* Rb3KCdCl6 (space group R-3c): r2SCAN+rVV10 hole effective mass in the ab plane 6.5 m₀, hole effective mass along the c axis 8.5 m₀
* ordered Rb1.5K0.5TlBr3 (space group C2/m): r2SCAN+rVV10 hole mass 13° off the a-axis 5.0 m₀, mh* along b 7.4 m₀, valence-band hole effective mass at an angle of 13° to the reciprocal axis c* 9.1 m₀
* beta-selenium(IV) oxide: r2SCAN+rVV10 hole effective mass along the c axis 2.0 m₀, hole eff. mass (a direction) 2.8 m₀, mh* along b 4.9 m₀
* Ag2PdO2 (space group C2/m): r2SCAN mh* along b 0.73 m₀, hole effective mass mh* at 7° from [001] 3.2 m₀, hole effective mass at 7° from the normal to the bc plane 4.3 m₀
* Cu2Mg7O9 (space group P-1): r2SCAN hole mass 4° off the a-axis 4.4 m₀, effective mass of holes at 11° to the b-axis 19 m₀, valence-band hole effective mass at an angle of 11° to the reciprocal axis c* 40 m₀
* C10H18FNO3 (space group P21): r2SCAN+rVV10 mh* normal to the bc plane 7.7 m₀, mh* along b 8.7 m₀
* RbPbAs (space group P3m1): r2SCAN+rVV10 hole effective mass in the ab plane 0.60 m₀, hole effective mass along the c axis 0.32 m₀
* C16H16F3NO4 (space group P-1): r2SCAN+rVV10 hole effective mass mh* at 3° from [001] 14 m₀
* TeSO5 (space group P-1): r2SCAN+rVV10 effective mass of holes at an angle of 18° to [1−1−1] 5.4 m₀, effective mass of holes at an angle of 8° to [110] 11 m₀, effective mass of holes at an angle of 13° to [01−1] 14 m₀
* antimony(III) sulfide (space group P21/c): r2SCAN+rVV10 effective mass of holes at an angle of 21° to [10−1] 0.54 m₀, mh* along b 1.4 m₀, effective mass of holes at an angle of 34° to [101] 2.5 m₀
* AgWAsO6 (space group P-31c): r2SCAN hole effective mass in the ab plane 2.2 m₀, hole effective mass along the c axis 1.3 m₀
* Ba2Cu3F12 (space group P-1): r2SCAN effective mass of holes in the [11−1] direction 0.83 m₀